DFT results

r2SCAN+rVV10 gives CaKCsBr<sub>4</sub> (I4mm) an E(VB) − E(VB−1) of 0.00 eV. DFT (r2SCAN) gives ZrRb<sub>2</sub>Te<sub>3</sub>O<sub>12</sub> (R-3m) an E(VB) − E(VB−1) of 0.00 eV. r2SCAN+rVV10 predicts that K2SbBr5 (C2) has an E(VB) − E(VB−1) of 0.72 eV. DFT (r2SCAN) predicts that WDyB<sub>4</sub> (Pbam) has an E(VB) − E(VB−1) of 0.00 eV. r2SCAN+rVV10 gives KAs<sub>2</sub> (C2/m) an E(VB) − E(VB−1) of 1.37 eV. r2SCAN+rVV10 gives RhBa<sub>8</sub>P<sub>3</sub>Cl<sub>4</sub> (R-3m) an E(VB) − E(VB−1) of 0.04 eV. DFT (r2SCAN) predicts that BaTeO<sub>4</sub> (Pbcn) has an E(VB) − E(VB−1) of 0.00 eV. r2SCAN+rVV10 predicts that K<sub>2</sub>FrAt<sub>3</sub> (P-3m1) has an E(VB) − E(VB−1) of 0.00 eV. r2SCAN+rVV10 gives C<sub>14</sub>H<sub>8</sub>Br<sub>2</sub> (P2<sub>1</sub>) an E(VB) − E(VB−1) of 0.00 eV. r2SCAN+rVV10 predicts that C9H10N2O (P-1) has an E(VB) − E(VB−1) of 0.47 eV. r2SCAN+rVV10 predicts that C<sub>12</sub>H<sub>6</sub>Br<sub>4</sub>O<sub>4</sub>S (C2/c) has an E(VB) − E(VB−1) of 0.03 eV. DFT (r2SCAN) predicts that KYTe<sub>2</sub>O<sub>6</sub> (Pnma) has an E(VB) − E(VB−1) of 0.24 eV.